Compound, Space group, Case, lab value, Theory, Remark, Result
CdBe4S3Te2, No. 44, -, -, r²SCAN, -, density ρ 4.248 g/cm3; mean NN distance 2.262 Å; unit cell dimension a 3.752 Å; unit-cell parameter b 3.804 Å; cell length c 27.38 Å; ⟨d⟩ from the Be site to its 4 NNs 2.270 Å
Li4SnS4, I-42m, -, "Li4SnS4 (orthorhombic, Pnma): density 2.552 g/cm³ (X-ray density)", PBEsol, -, density ρ 2.413 g/cm3; mean NN distance 2.432 Å; unit cell dimension a 6.039 Å; cell length c 10.37 Å; ⟨d⟩ from the Sn site to its 4 NNs 2.372 Å
KHSO3, P-1, -, -, r²SCAN, -, density ρ 2.473 g/cm3; mean NN distance 1.542 Å; unit cell dimension a 4.819 Å; unit-cell parameter b 5.655 Å; cell length c 6.504 Å; ⟨d⟩ from the S site to its 3 NNs 1.550 Å
Sc4SiPS2, Cmme, -, -, PBEsol, -, density ρ 3.485 g/cm3; mean NN distance 2.610 Å; unit cell dimension a 7.419 Å; unit-cell parameter b 10.49 Å; cell length c 7.417 Å
Ag4Sn, No. 166, -, "Ag4Sn (Mg type (hP2), P63/mmc): density 10 g/cm³", PBEsol, -, density ρ 9.963 g/cm3; mean NN distance 2.871 Å; unit cell dimension a 3.001 Å; cell length c 35.28 Å; average first-shell bond length around the Ag site 2.928 Å
Al2SnI6, No. 146, -, -, HSE06+D3, -, density ρ 3.980 g/cm3; mean NN distance 2.644 Å; unit cell dimension a 7.457 Å; cell length c 24.28 Å; ⟨d⟩ from the Al site to its 4 NNs 2.570 Å
AgCdPS4, No. 82, -, -, HSE06, -, density ρ 3.622 g/cm3; mean NN distance 2.189 Å; unit cell dimension a 6.039 Å; cell length c 9.541 Å; ⟨d⟩ from the Ag site to its 4 NNs 2.556 Å
ZrMoNi2Ge4, P4mm, -, -, r²SCAN, -, density ρ 8.172 g/cm3; mean NN distance 2.514 Å; unit cell dimension a 3.682 Å; cell length c 8.920 Å; ⟨d⟩ from the Mo site to its 12 NNs 2.797 Å
MnNiTe2O8, No. 164, -, -, HSE06, "doubtful: the run may have ended in a false, metastable or unconverged electronic or spin state", density ρ 5.218 g/cm3; mean NN distance 1.831 Å; unit cell dimension a 6.017 Å; cell length c 5.044 Å; ⟨d⟩ from the Te site to its 4 NNs 2.008 Å
HfNb2Ga4, No. 71, -, -, PBEsol, -, density ρ 9.242 g/cm3; mean NN distance 2.513 Å; unit cell dimension a 3.484 Å; unit-cell parameter b 3.883 Å; cell length c 17.08 Å; ⟨d⟩ from the Nb site to its 7 NNs 2.717 Å
CuMo8, No. 139, -, -, r²SCAN, -, density ρ 10.03 g/cm3; mean NN distance 2.692 Å; unit cell dimension a 9.352 Å; cell length c 3.147 Å; ⟨d⟩ from the Cu site to its 8 NNs 2.714 Å
PbCu3O2Se2, Fmm2, -, -, r²SCAN, -, density ρ 6.350 g/cm3; mean NN distance 2.060 Å; unit cell dimension a 6.553 Å; unit-cell parameter b 6.875 Å; cell length c 13.64 Å; ⟨d⟩ from the O site to its 3 NNs 1.969 Å
SrCaV2O7, No. 5, -, -, HSE06, -, density ρ 3.314 g/cm3; mean NN distance 1.818 Å; unit cell dimension a 7.433 Å; unit-cell parameter b 9.488 Å; cell length c 4.959 Å; lattice parameter β (conventional cell) 101.8 °
ordered Hg0.2Zn0.4Cd0.4S0.2Te0.8, No. 1, ordered P1 structure with 56% unlike-atom pairs, -, HSE06, -, density ρ 5.992 g/cm3; mean NN distance 2.589 Å; unit cell dimension a 7.654 Å; unit-cell parameter b 7.659 Å; cell length c 11.66 Å
SrHfTeO6, P312, -, -, r²SCAN, -, density ρ 6.144 g/cm3; mean NN distance 2.017 Å; unit cell dimension a 5.371 Å; cell length c 5.298 Å
Hf2Re3Fe, No. 166, -, -, PBEsol, -, density ρ 16.73 g/cm3; mean NN distance 2.720 Å; unit cell dimension a 5.146 Å; cell length c 12.61 Å; ⟨d⟩ from the Re site to its 6 NNs 2.573 Å